Simulation summary

a-InGaZnO₄ (low density, 5.24 g/cc), O atom (neighbours Ga at 1.93 Å (which has 4 O), Ga at 1.96 Å (4 O), Zn at 2.14 Å (4 O), In at 2.41 Å (5 O); 3.15 Å from the defect) at an O vacancy holding two H (charge 0; as two H on metals; the missing O was bonded to 2 In and 2 Zn; nearest metals Zn at 2.1 Å, In at 2.2 Å, Zn at 2.6 Å, In at 3.2 Å and Ga at 3.4 Å)
functional: r2SCAN ΔSCF
remark: not checked against measurements; a learned potential made the glass; includes a lasting rearrangement of the glass
core-level O 1s binding-energy shift (relative to its element's mean in the defect-free film): 0.82 eV

amorphous multicomponent oxide with In, Ga and Zn cations in a mole ratio of 5:1:3, O atom (of those within 4 Å) whose 1s level changes most at an O vacancy holding one H (charge -1; with two electrons trapped on metals)
functional: r2SCAN ΔSCF
remark: not checked against measurements; a learned potential made the glass; without the cell's charged background, about 0.2 eV higher per unit of positive charge; most sites may ionize in a larger cell; most sites are probably less stable than at charge +1
core-level O 1s binding-energy shift (relative to its element's mean in the defect-free film, mean over 6 sites): -0.79 eV
core-level O 1s binding-energy shift (relative to its element's mean in the defect-free film, lowest of 6 sites): -1.43 eV
core-level O 1s binding-energy shift (relative to its element's mean in the defect-free film, highest of 6 sites): -0.11 eV

hydroxylated monoclinic HfO₂ (1̄11) facet with 2.3 terminal OH and 2.3 μ-OH groups per nm², O atom (in ClMoO2; bonded to Mo, and to Hf of the surface; one of 2 alike) of the adsorbed product of the step O-H* + MoO2Cl2 → O-MoO2Cl* + HCl, surface coverage 0.76 nm⁻²
functional: HSE06 ΔSCF on r2SCAN+rVV10 geometries
remark: not checked against measurements; the product may have lower forms
core-level O 1s binding-energy shift (relative to O bonded to Mo in gaseous MoO2Cl2): -2.41 eV

amorphous-Al₂O₃/bixbyite-In₂O₃(001) stack, O atom (bonded to 3 Al at 1.79 to 1.87 Å; 4.4 Å into the amorphous Al2O3 from the interface) in a stack
functional: PBEsol ΔSCF on HSE06 geometries
remark: atoms' shifts narrowly missed their lab check; one small model of the interface; includes this model's interface dipole
core-level O 1s binding-energy shift (relative to the mean line inside the bixbyite In2O3): 1.57 eV
initial-state part of the O 1s shift (relative to the mean line inside the bixbyite In2O3): 0.19 eV
final-state (screening) part of the O 1s shift (relative to the mean line inside the bixbyite In2O3): 1.38 eV

amorphous Ga2O3, O atom (neighbours Ga at 1.84 Å (which has 4 O), Ga at 1.90 Å (5 O), Ga at 1.91 Å (5 O)), defect-free, quenched sample 1
functional: LAK ΔSCF on r2SCAN geometries
remark: not checked against measurements; a learned potential made the glass
core-level O 1s binding-energy shift (relative to its element's mean in the defect-free film): 0.22 eV

α-cristobalite SiO2(101) with 4.9 single silanols per nm², O atom (in ClMoO2; bonded to Mo; accepting an H bond from O; one of 2 alike) of the adsorbed product of the step O-SiMe3* + MoO2Cl2 → O-MoO2Cl* + SiMe3Cl (earlier: SiMe3(NMe2) binds at O-H and loses NMe2 as HNMe2), coverage 0.61 per nm²
functional: r2SCAN ΔSCF on r2SCAN+rVV10 geometries
remark: not checked against measurements; the product may have lower forms
core-level O 1s binding-energy shift (relative to O bonded to Mo in gaseous MoO2Cl2): -1.17 eV
initial-state part of the O 1s shift (relative to O bonded to Mo in gaseous MoO2Cl2): -0.44 eV
final-state (screening) part of the O 1s shift (relative to O bonded to Mo in gaseous MoO2Cl2): -0.73 eV

amorphous Al2O3 on amorphous SiO2, O atom (bonded to 1 H at 0.97 Å, 1 Si at 1.74 Å and 1 Al at 1.82 Å; bonded to the added H; 1.2 Å into the amorphous SiO2 from the interface) at interstitial H (charge +1; 1.9 Å into the amorphous SiO2 from the interface) in a stack
functional: PBEsol ΔSCF on HSE06 geometries
remark: atoms' shifts narrowly missed their lab check; one small model of the interface
core-level O 1s binding-energy shift (relative to the same atom without the defect): 3.88 eV
initial-state part of the O 1s shift (relative to the same atom without the defect): 3.50 eV
final-state (screening) part of the O 1s shift (relative to the same atom without the defect): 0.38 eV

α-Al2O3 (R-3c), Ge on Al's site next to interstitial H, charge -2, atom: O with 3 Al at 1.80 to 1.91 Å and 1 Ge at 2.04 Å, 2.0 Å from the defect
functional: PBEsol ΔSCF on r2SCAN geometries
remark: such values missed their lab check
core-level O 1s binding-energy shift (relative to the perfect crystal): -1.55 eV

non-crystalline Ga-Zn oxide of metal composition Ga:Zn = 1:5, O atom (of a hydroxyl; neighbours Zn at 1.92 Å (which has 4 O), Zn at 2.03 Å (4 O), Zn at 2.14 Å (4 O); H at 0.993 Å; 0.99 Å from the defect) at interstitial H (charge -1; as a hydroxyl; nearest metals Zn at 2.4 Å, Zn at 2.4 Å, Zn at 2.6 Å, Zn at 2.6 Å and Zn at 2.7 Å)
functional: r2SCAN ΔSCF
remark: a learned potential made the glass; metals trap two of the electrons, and in HSE06 such forms are almost never as stable as charge +1; includes a lasting rearrangement of the glass; without the cell's charged background, about 0.2 eV higher per unit of positive charge
core-level O 1s binding-energy shift (relative to its element's mean in the defect-free film): 1.31 eV

Al₂O₃/Al₀.₂₅Ga₀.₇₅N(0001) interface, O atom (bonded to 3 Al at 1.77 to 2.01 Å; 4.5 Å from the defect's centre; 5.1 Å into the amorphous Al2O3 from the interface at the N face (000-1) of Al0.25Ga0.75N) at an O vacancy (charge +2; 3.2 Å into the amorphous Al2O3 from the interface at the N face (000-1) of Al0.25Ga0.75N) in a stack
functional: r2SCAN ΔSCF on HSE06 geometries
remark: atoms' shifts narrowly missed their lab check; one small model of the interface; the glass has partly ordered; includes a wider rearrangement of the stack; atoms move off their sites
core-level O 1s binding-energy shift (relative to the mean line inside the amorphous Al2O3 without the defect): -0.32 eV

fluorinated wurtzite ZnO(10-10), with 11.9 F per nm², O atom (in CHO2; bonded to C, and to 2 Zn of the surface) of reacted HCOOH (split into CHO2 (on Zn) and H (on O)), surface coverage 0.75 nm⁻²
functional: HSE06 ΔSCF on r2SCAN+rVV10 geometries
remark: not checked against measurements; the surface is metastable, as it has a lower form; other products may be lower
core-level O 1s binding-energy shift (relative to O bonded to C in gaseous HCOOH): 0.03 eV

a-HfO₂/a-SiO₂ stack, O atom (bonded to 3 Hf at 2.02 to 2.11 Å; 2.3 Å from the defect's centre; 1.2 Å into the amorphous HfO2 from the interface) at interstitial H (charge -1; 3.0 Å into the amorphous HfO2 from the interface) in a stack
functional: HSE06 ΔSCF
remark: atoms' shifts narrowly missed their lab check; one small model of the interface
core-level O 1s binding-energy shift (relative to the mean line inside the amorphous HfO2 without the defect): -0.01 eV

pristine TiN(100), O atom (in C3H5O2; bonded to C, and to Ti of the surface; one of 2 alike) of reacted EtCOOH (split into C3H5O2 (on Ti) and H (on Ti)), surface coverage 0.86 nm⁻²
functional: RPBE ΔSCF on r2SCAN+rVV10 geometries
remark: not checked against measurements; other products may be lower
core-level O 1s binding-energy shift (relative to O bonded to C in gaseous EtCOOH, after adding the adsorbate-free surface's work function): -3.45 eV

pristine hexagonal La₂O₃(0001), surface O atom (bonded to 5 La; 2.0 Å below the adsorbate-free surface's top heavy atom) beside the adsorbed product of the step HfCl4 → HfCl3* + Cl*, surface coverage 0.83 nm⁻²
functional: r2SCAN ΔSCF on r2SCAN+rVV10 geometries
remark: its lab check passed, but had no case like this; the substrate's O line converged slowly; the product may have lower forms; a little less sure, as it converged slowly
core-level O 1s binding-energy shift (relative to the substrate's own line): -0.17 eV
final-state (screening) part of the O 1s shift (relative to the substrate's own line): -0.06 eV

Mo(110) with one threefold-site O atom per two top-layer Mo atoms (2×1 periodicity), O atom (in Cl3MoO; bonded to Mo) of reacted MoOCl4 (split into Cl3MoO (on Mo and O) and Cl (on Mo)), surface coverage 0.89 nm⁻²
functional: RPBE ΔSCF on r2SCAN+rVV10 geometries
remark: not checked against measurements; other products may be lower
core-level O 1s binding-energy shift (relative to O bonded to Mo in gaseous MoOCl4, after adding the adsorbate-free surface's work function): -3.52 eV

p(2×2)-O/Ir(111) (0.25 ML, fcc hollow), O atom (bonded to O, and to 2 Ir of the surface) of intact adsorbed O2, surface coverage 0.98 nm⁻²
functional: RPBE ΔSCF on r2SCAN+rVV10 geometries
remark: not checked against measurements
core-level O 1s binding-energy shift (relative to O bonded to 2 H in gaseous H2O, after adding the adsorbate-free surface's work function): -3.06 eV

SiO2 on Si(001), O atom (bonded to 1 B at 1.37 Å and 1 Si at 1.65 Å with an angle of 131°; bonded to the added B; 2.0 Å into the amorphous SiO2 from the interface) at a Si dangling bond (backed by three O) with B in place of the Si (charge 0; 3.3 Å into the amorphous SiO2 from the interface) in a stack
functional: r2SCAN ΔSCF on HSE06 geometries
remark: atoms' shifts narrowly missed their lab check; one small model of the interface
core-level O 1s binding-energy shift (relative to the same atom without the defect): 0.32 eV

amorphous multicomponent oxide with In, Ga and Zn cations in a mole ratio of 2:1:2, O atom (neighbours Ga at 1.78 Å (which has 4 O), Ga at 1.85 Å (4 O), In at 2.16 Å (6 O); 2.92 Å from the defect) at an O vacancy (charge +2; the missing O was bonded to 1 In and 2 Ga; nearest metals Ga at 2.6 Å, In at 2.7 Å, Ga at 2.8 Å, Zn at 3.3 Å and Ga at 3.3 Å)
functional: LAK ΔSCF on r2SCAN geometries
remark: not checked against measurements; a learned potential made the glass; without the cell's charged background, about 0.2 eV higher per unit of positive charge
core-level O 1s binding-energy shift (relative to its element's mean in the defect-free film): 0.42 eV

non-crystalline In-Ga oxide of metal composition In:Ga = 1:5, O atom (neighbours Ga at 1.86 Å (which has 4 O), Ga at 1.93 Å (4 O), Ga at 1.94 Å (4 O); 2.1 Å from the defect) at an O vacancy (charge +2; the missing O was bonded to 3 Ga; nearest metals Ga at 2.0 Å, Ga at 2.2 Å, Ga at 2.3 Å, Ga at 3.2 Å and Ga at 3.9 Å)
functional: HSE06 ΔSCF on r2SCAN geometries
remark: not checked against measurements; a learned potential made the glass; without the cell's charged background, about 0.2 eV higher per unit of positive charge
core-level O 1s binding-energy shift (relative to its element's mean in the defect-free film): 0.94 eV

Si(100)-(2×1) with one OH and one H coadsorbed on each dimer in a non-alternating arrangement along the row, O atom (in CO2; bonded to C, and to Si of the surface) of reacted CO2 (inserted into a surface Si-Si bond), surface coverage 0.85 nm⁻²
functional: HSE06 ΔSCF on r2SCAN+rVV10 geometries
remark: not checked against measurements; other products may be lower
core-level O 1s binding-energy shift (relative to O bonded to C in gaseous CO2): -4.81 eV

non-crystalline Ga-Zn oxide of metal composition Ga:Zn = 5:1, O atom (neighbours Ga at 1.81 Å (which has 4 O), Ga at 1.84 Å (4 O), Zn at 2.12 Å (5 O); 2.68 Å from the defect) at an O vacancy holding one H (charge +1; as H on metal; the missing O was bonded to 3 Ga; nearest metals Ga at 2.0 Å, Ga at 2.4 Å, Ga at 2.5 Å, Ga at 3.1 Å and Zn at 3.5 Å)
functional: HSE06 ΔSCF on r2SCAN geometries
remark: not checked against measurements; a learned potential made the glass; without the cell's charged background, about 0.2 eV higher per unit of positive charge
core-level O 1s binding-energy shift (relative to its element's mean in the defect-free film): -0.18 eV

TiN(001)/a-SiO₂/TiN(001) (+1.7 O/nm²), O atom (bonded to 2 Si at 1.62 to 1.64 Å with an angle of 142°; 3.5 Å into the amorphous SiO2 from the electrode's outer plane) in a stack
functional: LAK ΔSCF on r2SCAN geometries
remark: atoms' shifts narrowly missed their lab check; one small model of the interface; the shift's zero is unsure by a few tenths of an eV
core-level O 1s binding-energy shift (relative to the mean line 3 to 5.5 Å from the metal in the amorphous SiO2): 0.08 eV

Ge(110)–GeO₂ interface, O atom (bonded to 1 H at 0.98 Å and 1 Ge at 1.73 Å with an angle of 116°; 1.9 Å into the amorphous GeO2 from the interface) in a stack
functional: HSE06 ΔSCF
remark: atoms' shifts narrowly missed their lab check; one small model of the interface
core-level O 1s binding-energy shift (relative to the mean line inside the amorphous GeO2): -0.33 eV

amorphous In2O3, O atom (neighbours In at 2.11 Å (which has 5 O), In at 2.13 Å (6 O), In at 2.16 Å (6 O), In at 2.44 Å (5 O)), defect-free, quenched sample 4
functional: r2SCAN ΔSCF
remark: not checked against measurements; a learned potential made the glass
core-level O 1s binding-energy shift (relative to its element's mean in the defect-free film): 0.03 eV